a freestanding (001)-oriented Hf0.5Zr0.5O2 thin film 7 cation layers thick, cut from the ferroelectric orthorhombic Pca2_1 phase (polar axis c, Hf and Zr in alternate planes, bare, faces named by its polarization as cut) was studied in HSE06 on r²SCAN+rVV10 geometries (remark: not checked against measurements; the film left that phase as it relaxed, and what it became depends on the search), where its surface excess energy per unit area relative to the parent crystal, averaged over both sides equals 1.452 J m-2, its ΔE_tot w.r.t. the bulk P21/c phase equals 409.5 meV per cation and its vacuum level step across the film (positive-polarization side minus negative-polarization side) equals 0.11 eV.

a free-standing (110) film of 6 cation layers cut from tetragonal (P42/nmc) HfO2 (indexed on a 3.6 × 3.6 × 5.2 Å cell, with 1 × (O replaced by 2 Cl) on each face per 26 Å² cell) was studied in r²SCAN on r²SCAN+rVV10 geometries (remark: not checked against measurements; the film left that phase as it relaxed, and what it became depends on the search), where its surface excess energy per unit area, averaged over the top and bottom surfaces and referenced to the crystal and free HCl and H2O at 0 K equals 0.751 J m-2, its energy with respect to the bulk monoclinic (P21/c) phase and isolated HCl and H2O molecules at 0 K equals 350.5 meV per cation and its absolute difference in E_vac between the top and bottom surfaces equals 0.00 eV.

Within LDA on r²SCAN+rVV10 geometries, a t-ZrO2 (001) slab in vacuum (P42/nmc, 8 cation layers) (indexed on a 3.6 × 3.6 × 5.2 Å cell, with 2 × (O replaced by 2 F) on each face per 26 Å² cell) (remark: not checked against measurements; the film left that phase as it relaxed, and what it became depends on the search) is found to have a surface excess energy per unit area, averaged over the top and bottom surfaces and referenced to the crystal and free HF and H2O at 0 K of -1.430 J m-2, an energy with respect to the bulk monoclinic (P21/c) phase and isolated HF and H2O molecules at 0 K of -233.6 meV per cation, a surface reaction energy for HF on the bare film, per O swapped for 2 F with H2O eliminated (negative if downhill) of -2.495 eV and an absolute difference in E_vac between the top and bottom surfaces of 0.01 eV.